[RPBE//rev-vdW-DF2] dissociation of adsorbed WOBr2 into adsorbed WBr2 and O on W(110) (remark: this method puts whole depositions too far uphill): surface reaction energy ΔE, each adsorbate in its own cell = -1.02 eV
[r2SCAN+rVV10//rev-vdW-DF2] the reaction cyclo[C(CH2CH3)(SiCl3)CHCHCHCH]* → cyclo[C(CH2CH3)(SiCl2)CHCHCHCH]* + Cl* on Ni-terminated δ-Ni2Si(100) (axes b < a < c) (remark: not checked against measurements): surface reaction energy ΔE, each adsorbate in its own cell = -1.40 eV